Computed values

* NaMn2N2 [No. 139]: r²SCAN volume 13.6 Å³ per atom